Simulation summary

monoclinic ScGa3N4 (space group Cm) (temperature: 300, mass of: Sc, mass: 88.9) was studied in Boltzmann equation in r2SCAN, with Sc's mass set to 88.9, where its share of the lattice thermal conductivity that is tunnelling between modes at 300 K by the Boltzmann equation in r2SCAN, with one element's mass changed equals 0.00 %, its share of the heat-carrying phonons' scattering that is by four-phonon collisions at 300 K by the Boltzmann equation in r2SCAN, with one element's mass changed equals 4.0 %, its free path beyond which half of the heat is carried at 300 K by the Boltzmann equation in r2SCAN, with one element's mass changed equals 138.2 nm, its lattice thermal conductivity along a at 300 K by the Boltzmann equation in r2SCAN, with one element's mass changed equals 65.65 W/(m K), its lattice thermal conductivity along b at 300 K by the Boltzmann equation in r2SCAN, with one element's mass changed equals 87.37 W/(m K) and its lattice thermal conductivity along c at 300 K by the Boltzmann equation in r2SCAN, with one element's mass changed equals 63.90 W/(m K).
Within Boltzmann equation in r2SCAN, with Cs's mass set to 204, orthorhombic Cs2Pt3Se4 (space group Fmmm) (temperature: 300, mass of: Cs, mass: 204.0) is found to have a share of the lattice thermal conductivity that is tunnelling between modes at 300 K by the Boltzmann equation in r2SCAN, with one element's mass changed of 3.81 %, a share of the heat-carrying phonons' scattering that is by four-phonon collisions at 300 K by the Boltzmann equation in r2SCAN, with one element's mass changed of 15.3 %, a free path beyond which half of the heat is carried at 300 K by the Boltzmann equation in r2SCAN, with one element's mass changed of 13.3 nm, a lattice thermal conductivity along a at 300 K by the Boltzmann equation in r2SCAN, with one element's mass changed of 2.59 W/(m K), a lattice thermal conductivity along b at 300 K by the Boltzmann equation in r2SCAN, with one element's mass changed of 2.37 W/(m K) and a lattice thermal conductivity along c at 300 K by the Boltzmann equation in r2SCAN, with one element's mass changed of 0.27 W/(m K).